Sc₂AgLi [Cmcm] | PET-OMat-S (machine-learned potential) | formation energy -0.08 eV/atom
Sc₂In₃YP₆ [P3m1] | DFT-HSE06 (remark: doubtful: it includes the strain energy of another functional's geometry) | formation energy -0.79 eV/atom
ZrIr₂Si₃ [I4/mmm] | DFT-r2SCAN | formation energy -0.85 eV/atom
Cu2ZnGeTe4 [I-4] | DFT (LDA) (remark: doubtful: it includes the strain energy of another functional's geometry) | formation energy 0.00 eV/atom
Mo₂CoAl₃ [R3̄m] | DFT-r2SCAN | formation energy -0.34 eV/atom
Ge₄RuP₄ [P1] | MACE-MPA-0+D3(BJ) (machine-learned potential) | formation energy -0.22 eV/atom
MnAu₄Zn₃ [I4/mmm] | MACE-MPA-0 (machine-learned potential) | formation energy -0.18 eV/atom
AgCuS₂ [P2₁/c] | DFT-PBEsol | formation energy -0.09 eV/atom